Computed values

[PBEsol on r²SCAN geometries] Ge substituting for Ru in amorphous Ru50Ta50, average over sites (remark: not checked against measurements; a learned potential made the glass; only 2 sites gave a value): E_sub with μ_Ge and μ_Ru set to the bulk elements = -0.52 eV
[RPBE on rescaled rev-vdW-DF2 geometries] Sn in place of one Ir atom 0.7 Å below the stepped Ir(211) surface (remark: the same calculation in rev-vdW-DF2 missed its lab check on pure metals): substitution energy referenced to solid α-Sn and solid Ir = -1.23 eV, energy of segregation from the corresponding site 4.6 Å deep to this site (negative if favorable) = -2.12 eV